Simulation summary

Ga$_4$PAs$_2$Sb [Cm]; GFN1-xTB (tight binding); volume 24.8 Å³ per atom
Sc2MnAlC [P4/mmm]; DFT-LDA; density of states within about 0.4 eV of the Fermi level 0.456 states/eV per atom
Au, film with its surfaces parallel to the (110) planes, thickness ≈ 13 Å, Pt substituted for the outermost Au; DFT-LDA; density of states within about 0.2 eV of the Fermi level 0.613 states/eV per atom
TbLaTe6 [Amm2], sheet, 1 layer; PBE+D3(BJ) (remark: not the ground state); formation energy -0.96 eV per atom
CdCl2-type CdBr$_2$, two-dimensional (2D) nanosheet, 2L; PBE+D3(BJ); ionization potential 7.18 eV
(110) α-CsCl surface, 11.5-Å-thick slab; DFT (PBEsol); surface energy 0.17 J/m²
ZrTiO4 [C2/m], (100) surface, 5.1 Å film; DFT (PBEsol); ionization potential 5.95 eV
(100) θ-Al$_2$O$_3$ surface, 11.5-Å-thick slab; hybrid DFT (HSE06); ionization potential 8.21 eV